Y₂O₃(111) (bixbyite, hydroxylated, bridging OH: 3.1 nm⁻²), O atom (in CH3O3S; bonded to S, and to Y of the surface; one of 3 alike) of the adsorbed product of the step OH* + MeSO3H → O3SMe* + H2O, surface coverage 0.52 nm⁻² by r²SCAN+rVV10 (remark: the product may have lower forms) => length of the O–S bond 1.46 Å, distance from adsorbate O to the bonded surface Y atom 2.43 Å, vertical distance above the highest heavy atom of the adsorbate-free surface 0.8 Å